Simulation summary

Within DFT-PBEsol, Al5Ir2Ta (space group I4/mmm) (remark: without LO-TO splitting) is found to have a highest Γ-point phonon frequency of 380 cm-1. ZrP2O6F2 (space group P-3m1) was studied in SevenNet-0+D3(BJ) (machine-learned potential) (remark: without LO-TO splitting), where its highest Γ-point phonon frequency equals 1086 cm-1. La3TaS7 (space group Cmcm) was studied in SevenNet-l3i5 (machine-learned potential) (remark: without LO-TO splitting), where its highest Γ-point phonon frequency equals 441 cm-1. Within PET-MAD-S 1.6 (machine-learned potential), TcKCl6 (space group R-3m) (remark: without LO-TO splitting) is found to have a highest Γ-point phonon frequency of 374 cm-1. Within PET-OMAD-S (machine-learned potential), CuAg3Se2 (space group R-3m) (remark: without LO-TO splitting) is found to have a highest Γ-point phonon frequency of 338 cm-1. Within PET-MAD-S 1.6 (machine-learned potential), Ta11Mo (space group Immm) (remark: without LO-TO splitting) is found to have a highest Γ-point phonon frequency of 183 cm-1. Ni5Mn (space group C2/m) was studied in MACE-MPA-0 (machine-learned potential) (remark: without LO-TO splitting), where its highest Γ-point phonon frequency equals 262 cm-1. Mg2CdS2Se (space group R3m) was studied in DFT-PBEsol (remark: without LO-TO splitting), where its highest Γ-point phonon frequency equals 337 cm-1.